First-principles data

At the r2SCAN+rVV10 level, 2H-copper indium oxide ((0001) biaxial strain, ε∥ = -3.6%, ε⊥ = 0) shows a lowest optical phonon at the zone centre (negative if imaginary) of 24.09 cm⁻¹. According to GGA-PBE, CuAu-ordered InGaSb2 has a lowest optical phonon at the zone centre (negative if imaginary) of 43.74 cm⁻¹. At the MACE-MPA-0 (machine-learned potential) level, Ba2YCo4O8 in Cmmm shows a lowest optical phonon at the zone centre (negative if imaginary) of -42.99 cm⁻¹. At the LDA level, HfSi7C8 in P3m1 (lattice fixed to that of GeSi7C8) shows a lowest optical phonon at the zone centre (negative if imaginary) of -52.69 cm⁻¹, a mean electronic relative permittivity of 8.673 and a long-wavelength refractive index (mean over directions) of 2.945. At the MACE-MPA-0 (machine-learned potential) level, SiGeO2S2 in Cmmm shows a lowest optical phonon at the zone centre (negative if imaginary) of -82.17 cm⁻¹. According to PW91, NiPdSi in F-43m has a lowest optical phonon at the zone centre (negative if imaginary) of 202.1 cm⁻¹. According to Tersoff (force field), GeSi3 in P2/m (+0.8% biaxial strain in the (001) plane) has a lowest optical phonon at the zone centre (negative if imaginary) of 131.6 cm⁻¹. At the rigid-ion Morse (force field) level, rutile SnO2 in P42/mnm (-0.75% biaxial strain in the (110) plane) shows a lowest optical phonon at the zone centre (negative if imaginary) of 165.5 cm⁻¹.